Simulation summary

Within rev-vdW-DF2//r2SCAN+rVV10, the reaction O-WCl4* + AlMe3 → O-WMeCl3* + AlMe2Cl (ligand swap with a co-reactant; following O-H* + WCl5 → O-WCl4* + HCl; the grafted W is bonded to one O and one OH of the surface) on α-cristobalite SiO2(101) with 4.9 single silanols per nm² (1.63 nm² cell) (remark: not checked against measurements) is found to have an activation barrier relative to the adsorbed state of 0.00 eV, an apparent barrier referenced to separated reactants of -0.90 eV, an Eb,rev referenced to the adsorbed products of 0.81 eV and an overall activation energy, largest rise from any state to a later one, with desorption included of 1.13 eV.

Within r2SCAN+rVV10, substitutional O on one Se site with an adjacent Se vacancy on the opposite side of free-standing monolayer 2H-MoSe₂ is found to have a stable charge state at midgap Fermi level of 0.00 e.

Within DFT (PBEsol), a vacancy on the titanium sublattice in TiAl₂ [Cmmm, No. 65] (in the setting with a < b) (remark: the same calculation in r2SCAN missed its lab check on diffusion in compounds) is found to have an Em (∥ a) of 2.37 eV, an activation energy for diffusion along a (formation + migration), stoichiometric crystal at 300 °C of 3.79 eV, a migration barrier along b of 2.37 eV and a Qb (formation plus migration), stoichiometric composition at 300 °C of 3.79 eV.

Within HSE06 on r2SCAN geometries, an O atom (bonded to 2 In and 1 Ga; 2.80 Å from the defect) at an O vacancy (charge +2; the missing O was bonded to 1 In, 1 Ga and 1 Zn; nearest metals Zn at 2.2 Å, Ga at 2.5 Å, In at 2.7 Å, Ga at 3.2 Å and In at 3.4 Å) in a-InGaZnO₄ (cooling rate 3 K/ps) (remark: such values missed their lab check; a learned potential made the glass) is found to have a C_Q(¹⁷O) of 4.41 MHz.

the gas-phase dissociative ionization e⁻ + TaCl2I → TaCl2⁺ + I + 2 e⁻ was studied in PBE0-D3(BJ)//ωB97X-D3(BJ) (remark: not checked against measurements; includes a large, rough spin-orbit shift; a ground state's spin is unsure), where its 0 K thermochemical limit for the reaction equals 11.10 eV.

Er-substituted wurtzite GaN (4.17% cation-site substitution) (cell relaxed to zero stress, single Ga₄₆Er₂N₄₈ SQS, lowest-energy polarization inversion path found with no imposed uniformity, 48 f.u.) was studied in r2SCAN+rVV10 (remark: not checked against measurements), where its activation barrier for ferroelectric switching equals 113.3 meV per formula unit.

a substrate-free film of 7 cation layers cut parallel to (101̄0) from a wurtzite-type GaN crystal (P63mc) (nothing adsorbed on either face) was studied in r2SCAN+rVV10 (remark: not checked against measurements), where its fraction of the bulk polar displacement present at the slab centre, along the bulk polar direction equals 100 %, its magnitude of the cation off-centring relative to the anions, parallel to the surface, at the centre of the film equals 0.643 Å and its absolute out-of-plane polar displacement of the cations with respect to the anions at mid-film equals 0.000 Å.

Within ωB97M-V//ωB97X-D3(BJ), O⁻ formation from gas-phase NbOCl₂⁻ by neutral loss of NbCl₂ (remark: not checked against measurements; a ground state's spin is unsure) is found to have a dissociation energy D_0 of 7.91 eV.

Within HSE06 on r2SCAN geometries, an O atom (bonded to 1 In and 2 Ga; 2.94 Å from the defect) at an O vacancy holding one H (charge +1; as H on metal; the missing O was bonded to 3 In; nearest metals In at 2.0 Å, In at 2.1 Å, In at 2.2 Å, In at 3.2 Å and Ga at 3.6 Å) in amorphous mixed oxide of indium, gallium and zinc in the atomic proportions 3:1:1 (remark: such values missed their lab check; a learned potential made the glass) is found to have a C_Q(¹⁷O) of 4.47 MHz.

a vacancy of S beside a vacancy of S in the same plane in free-standing monolayer GaS was studied in rev-vdW-DF2 (remark: such values missed their lab check), where its (0/−) defect level above the top of the valence band equals 1.59 eV, its (0/−) defect level below the bottom of the conduction band equals 0.83 eV, its absolute (0/-1) transition level (vacuum level = 0) equals -4.85 eV, its (−/2−) defect level above the top of the valence band equals 2.48 eV, its (−/2−) defect level below the bottom of the conduction band equals -0.05 eV and its absolute (-1/-2) transition level (vacuum level = 0) equals -3.97 eV.

Within scalar-relativistic LDA, an isolated pair of neutral Nb and Pd atoms (lowest electronic state found, spin-unrestricted) (remark: unlike r2SCAN's) is found to have a difference between the numbers of majority- and minority-spin electrons at 0.5 Å of 3.

the Be–Ge pair (neutral atoms, isolated) (head-on approach along the lowest potential curve found, at the stated c.m. energy) was studied in scalar-relativistic LDA (remark: not checked against measurements), where its minimum internuclear distance at a collision energy of 1000 eV equals 0.3062 Å and its minimum internuclear distance at a collision energy of 3000 eV equals 0.1854 Å.

Within harmonic transition-state theory on RPBE//rev-vdW-DF2, scission of surface-bound B2 to 2 surface-bound B atoms on the Al/Ni termination of NiAl(110) (remark: the surface itself rearranges; the saddle has no imaginary mode on a rigid slab) is found to have a log10 of the forward rate coefficient in s⁻¹ at 200 °C of 3.2, a log10 of the forward rate coefficient in s⁻¹ at 300 °C of 4.9 and a log10 of the forward rate coefficient in s⁻¹ at 400 °C of 6.1.

the reaction Sc(Me-amd)(Cp)* → Sc(Me-amd)* + (Cp)* on Al/Sc-terminated Al3Sc(111) (Me-amd: N,N'-dimethylacetamidinate) was studied in optB88-vdW//rev-vdW-DF2 (remark: this method puts whole depositions too far uphill), where its ΔEr (each adsorbed species calculated separately) equals 0.89 eV.

Within r2SCAN+rVV10//rev-vdW-DF2, the reaction CCCCC* → CCC* + C2* on Ni-terminated δ-Ni2Si(100) (axes b < a < c) (remark: the same calculation in rev-vdW-DF2 missed its lab check; the surface itself rearranges) is found to have a reaction barrier measured from the adsorbed reactant of 1.52 eV.

tetragonal Hf₀.₅Zr₀.₅O₂:La,Nb (P42/nmc, 12.5% La and 12.5% Nb relative to all cations) (σ = 0, single SQS configuration, Hf₁₂Zr₁₂La₄Nb₄O₆₄) was studied in hybrid DFT (HSE06) (remark: not checked against measurements; the tetragonal cell is distorted, and is tetragonal only on average), where its theoretical band-gap energy (counting any defect levels) equals 4.80 eV.

Within HISS, F_O in amorphous In-Ga oxide (In:Ga = 3:1) (O site originally coordinated by Ga (1.97 Å) and three In (2.12, 2.19 and 2.32 Å)) (remark: a learned potential made the glass; not checked against measurements; one site in one model) is found to have a reaction energy for filling the oxygen vacancy with ½F₂ (charge state +2 → +1, Fermi level at the CBM, negative if favorable) of -4.55 eV.

OsHfP [P6̄2m, No. 189] (r2SCAN-optimized geometry) was studied in HSE06 + Boltzmann transport with a constant mean free path (remark: not checked against measurements), where its transverse orbital magnetoresistance ratio averaged over three axes for field times mean free path of 100 T nm equals 2.4 %, its transverse orbital magnetoresistance ratio averaged over three axes for field times mean free path of 1000 T nm equals 45 %, its longitudinal orbital magnetoresistance Δρ/ρ at Bℓ = 100 T nm, averaged over three axes equals 1.1 % and its longitudinal orbital magnetoresistance Δρ/ρ at Bℓ = 1000 T nm, averaged over three axes equals 22 %.

Within r2SCAN+rVV10, an O atom (bonded to C and Si) of intact adsorbed Si(OEt)4 on bare Ru(0001) slab (at a coverage of 0.99/nm²) is found to have a bond distance R(O–C) of 1.43 Å, a bond distance R(O–Si) of 1.63 Å and a z − z(top heavy atom of the adsorbate-free surface) of 4.5 Å.

Within r2SCAN+rVV10//rev-vdW-DF2, the elementary step CH₂CH(CH₂)O* + * → CH₂CHCH₂* + O* on Mo(321) (remark: the same calculation in rev-vdW-DF2 missed its lab check) is found to have a reaction barrier measured from the adsorbed reactant of 0.23 eV.

the acid dissociation [NbOF₂(OH)(H₂O)₂] ⇌ [NbOF₂(OH)₂(H₂O)]⁻ + H⁺ in water was studied in r2SCAN-D4/SMD//B3LYP-D4 with 12 explicit outer waters (remark: the same calculation in ωB97M-V/SMD missed its lab check; the method's mean absolute error on like measurements is 2.6 log units), where its pK_a at 25 °C equals 2.2.

A C atom (bonded to 3 H and N; one of 2 alike) of intact adsorbed SiMe3(NMe2) on hydroxylated anatase TiO₂(001) at a terminal OH coverage of 4.7 nm⁻² (at a coverage of 0.78/nm²) was studied in r2SCAN ΔSCF on r2SCAN+rVV10 geometries (remark: not checked against measurements; the real surface's full reconstruction is left out; at best metastable, as a reacted form is lower), where its C 1s CLS (reference: C bonded to 3 H and 1 N in gaseous TMSDMA) equals -0.59 eV, its C 1s core-level shift in the initial-state approximation, referenced to C bonded to 3 H and N in gaseous Me3SiNMe2 equals 0.80 eV and its relaxation contribution to the C 1s XPS chemical shift (referenced to C with 3 H and one N as bonded neighbors in TMSDMA vapor) equals -1.39 eV.

Interstitial Li in wurtzite AlN [P63mc] (charge +1, no free-carrier scattering, averaged over directions) was studied in r2SCAN + T-matrix and Boltzmann transport (remark: this method missed its lab check on dopants that give free carriers; the defect's scattering is probably a little low), where its defect density required to reduce the lattice thermal conductivity by 10% at 300 K equals 2e+19 per cm³ and its defect density required to reduce the lattice thermal conductivity by 50% at 300 K equals 3.6e+20 per cm³.

rhombohedral (R3m) InGaZnO₄ in which 6.25% of the Zn is replaced by Zr ([Zr] = 7.7×10²⁰ cm⁻³) (periodically doped crystal, Ga and Zn segregated by layer, neutral dopants, cell held at the pristine r2SCAN size and shape, no spin-orbit interaction) was studied in TASK on r2SCAN geometries (remark: the same calculation in HSE06 missed its lab check), where its c-axis optical effective mass of the undoped host at the same electron density in the rigid-band approximation equals 0.655 m_e and its m*_opt ⊥ c (undoped host, rigid bands, same n) equals 0.456 m_e.

gaseous H2Se (name: hydrogen selenide) was studied in CCSD(T)//ωB97X-D3(BJ) (remark: not checked against measurements), where its adiabatic ionisation potential (AIP) equals 9.78 eV.

the reaction Al(N(CH3)2)3Br* → Al(N(CH3)2)2Br* + N(CH3)2* on Al-terminated Al3Ta(110) was studied in harmonic transition-state theory on RPBE//rev-vdW-DF2 (remark: the barrier may be too low, as DFT didn't follow the whole path), where its log10 of the forward rate coefficient in s⁻¹ at 200 °C equals 10.2, its log10 of the forward rate coefficient in s⁻¹ at 300 °C equals 10.7, its log10 of the forward rate coefficient in s⁻¹ at 400 °C equals 11.0 and its log10 of the reverse rate constant in s⁻¹ at 300 °C, per site at unit coverages equals -1.1.

Within rev-vdW-DF2, SiH2(NEt2)2 adsorbed on bare Ir(111) (molecular adsorption, coverage 0.63 nm⁻²) (remark: the same calculation in r2SCAN+rVV10 missed its lab check; at best metastable, as a reacted form is lower in r2SCAN+rVV10) is found to have a binding energy to the surface (negative if bound) of -1.35 eV.

Within LDA on r2SCAN+rVV10 geometries, a free-standing (001) slab of polar orthorhombic (Pca21) HfO₂ with 6 cation layers (polar axis [001], substitutions of 2 Cl for one O, 1 per side per 26 Å², surfaces named by the polarization before relaxation) (remark: not checked against measurements; the film left that phase as it relaxed, and what it became depends on the search) is found to have a slab excess energy over the bulk crystal and isolated HCl and H₂O at 0 K, divided by the combined area of both faces of 1.093 J m-2, an E_rel w.r.t. bulk monoclinic P21/c, HCl(g) and H₂O(g) at 0 K of 346.6 meV per cation and an electron potential energy in vacuum outside the positive polar surface minus that outside the negative one of -0.08 eV.

Within PBE0-D3(BJ)//ωB97X-D3(BJ), gas-phase negative ion formation via e⁻ + GaHI₂ → GaI₂ + H⁻ (remark: not checked against measurements) is found to have a 0 K thermochemical limit for the reaction of 2.31 eV.

the aqueous Ga(OH)₂(H₂O)-OGa(OH)₂(H₂O) + HCl reaction (Ga–O cleavage, Ga₂O₃ cluster model) (explicit solvation by 3 extra waters, 1 molar etchant in preassociated form, bond from metal to entering group formed first) was studied in ωB97M-V/SMD//B3LYP-D4 (remark: this method missed its lab check; the metal has fewer neighbors than in many solids, so may react far more easily than its film; the metal may hold too few waters; ωB97M-V's barriers on metals are below measured ones; forms with a further bridge, which can be much lower, were left out), where its Gibbs free energy of activation ΔG‡ at 25 °C for the greatest climb from the reactants or any previously reached minimum equals 26.3 kJ/mol and its log10(k_Eyring/s⁻¹) per bond at 25 °C with 1 mol/L pre-associated etchant equals 8.2.

the Si-O bond-breaking step in the wet etch of Si(OH)₃-OZr(OH)₃ (cluster model of Zr silicate) by aqueous F⁻ (3 extra explicit H2O, [etchant] = 1 M, associative pathway) was studied in LC-ωPBE-D3(BJ)/SMD//B3LYP-D4 (remark: this method missed its lab check; includes the metal's uptake of water; the metal may hold too few waters; forms with a further bridge, which can be much lower, were left out), where its complexation free energy at 25 °C (reactant complex minus separated reactants) equals -34.1 kJ/mol, its Gibbs free energy of the first transition state (Si-F bond formation) relative to the separated reactants at 25 °C equals 39.9 kJ/mol, its G_rel of the intermediate (adduct, 25 °C, separated reactants as reference) equals 1.6 kJ/mol, its free energy of the second transition state (Si–O bond breaking) relative to the isolated reactants at 25 °C equals 26.7 kJ/mol and its G(product complex) − G(separated reactants) at 25 °C equals 2.1 kJ/mol.

Within optB88-vdW//rev-vdW-DF2, the reaction CH2CH* + O* → CH2C* + OH* on Ni(111) (remark: the same calculation in rev-vdW-DF2 missed its lab check) is found to have an activation energy relative to the separately adsorbed reactants of 1.11 eV.